{"formula": "Ga2AlPSb2", "sg": "P3m1", "case": "+2% (10-10) biaxial strain", "xc": "HISS", "ΔE vs. the undeformed cell [meV/atom]": 9.088, "⟨σ_∥⟩ (tension positive) [GPa]": 2.755}
{"formula": "GeSi2", "sg": "P-3m1", "case": "-3% biaxial strain in the (0001) plane", "xc": "WC", "ΔE vs. the undeformed cell [meV/atom]": 25.56, "⟨σ_∥⟩ (tension positive) [GPa]": -6.774}
{"formula": "rutile SnO2", "case": "+1% (100) biaxial strain", "xc": "rigid-ion Morse (force field)", "ΔE vs. the undeformed cell [meV/atom]": 2.386, "⟨σ_∥⟩ (tension positive) [GPa]": 3.167}
{"formula": "CsBi2F7", "sg": "Cmmm", "case": "uniaxial strain ∥ [001]: -0.75%", "xc": "r2SCAN meta-GGA", "ΔE vs. the undeformed cell [meV/atom]": 0.419, "uniaxial stress (+ tensile, − compressive) [GPa]": -0.905}
{"formula": "CdSiF6", "sg": "R-3", "case": "-2% biaxial strain in the (10-10) plane", "xc": "DFT (PBEsol)", "ΔE vs. the undeformed cell [meV/atom]": 2.124, "⟨σ_∥⟩ (tension positive) [GPa]": -1.353}
{"formula": "ordered Sn0.75Ge0.25Se", "sg": "Pm", "case": "uniaxially strained by -2.25% along [010], zero transverse strain", "xc": "rVV10", "ΔE vs. the undeformed cell [meV/atom]": 3.156, "uniaxial stress (+ tensile, − compressive) [GPa]": -1.641}
{"formula": "Ba4N2HI", "sg": "R-3m", "case": "uniaxial strain ∥ [0001]: +2.25%", "xc": "AM05", "ΔE vs. the undeformed cell [meV/atom]": 2.331, "uniaxial stress (+ tensile, − compressive) [GPa]": 1.214}
{"formula": "YScGe2O7", "sg": "C2", "case": "under biaxial strain of -2.4% in the (001) plane, other dimensions fixed", "xc": "r2SCAN meta-GGA", "ΔE vs. the undeformed cell [meV/atom]": 15.43, "⟨σ_∥⟩ (tension positive) [GPa]": -8.147}
{"formula": "ordered ZnS0.4Se0.6", "sg": "Imm2", "case": "uniaxial strain ∥ [010]: +2.4%", "xc": "r2SCAN meta-GGA", "ΔE vs. the undeformed cell [meV/atom]": 3.257, "uniaxial stress (+ tensile, − compressive) [GPa]": 2.014}
{"formula": "ZnO", "sg": "F-43m", "case": "uniaxial strain ∥ [001]: +1.2%", "xc": "DFT-LDA", "ΔE vs. the undeformed cell [meV/atom]": 0.231, "uniaxial stress (+ tensile, − compressive) [GPa]": 0.713}
{"formula": "InAlSb2", "sg": "R3m", "case": "-0.8% uniaxial strain along [11-20]", "xc": "r2SCAN meta-GGA", "ΔE vs. the undeformed cell [meV/atom]": 0.467, "uniaxial stress (+ tensile, − compressive) [GPa]": -0.582}
{"formula": "Ge7C", "sg": "Amm2", "case": "+0.8% (001) biaxial strain", "xc": "PET-MAD-S 1.6 (machine-learned potential)", "ΔE vs. the undeformed cell [meV/atom]": 1.042, "⟨σ_∥⟩ (tension positive) [GPa]": 1.041}
{"formula": "Bi2O2Se", "sg": "I4/mmm", "case": "-3% (110) biaxial strain", "xc": "WC", "ΔE vs. the undeformed cell [meV/atom]": 20.16, "⟨σ_∥⟩ (tension positive) [GPa]": -6.179}
{"formula": "O3-NaCoO2", "sg": "R-3m", "case": "+1% (0001) biaxial strain", "xc": "r2SCAN meta-GGA", "ΔE vs. the undeformed cell [meV/atom]": 2.189, "⟨σ_∥⟩ (tension positive) [GPa]": 3.877}
{"formula": "AlZn3", "sg": "R-3m", "case": "-1.5% (0001) biaxial strain", "xc": "DFT (PBEsol)", "remark": "doubtful: the k-mesh, or the interpolation on it, may be too coarse", "ΔE vs. the undeformed cell [meV/atom]": 0.942, "⟨σ_∥⟩ (tension positive) [GPa]": -0.315}
{"formula": "ordered Ba0.5Sr0.5O2", "sg": "Cmmm", "case": "under biaxial strain of +1% in the (100) plane, other dimensions fixed", "xc": "MACE-MPA-0 (machine-learned potential)", "ΔE vs. the undeformed cell [meV/atom]": 1.909, "⟨σ_∥⟩ (tension positive) [GPa]": 1.825}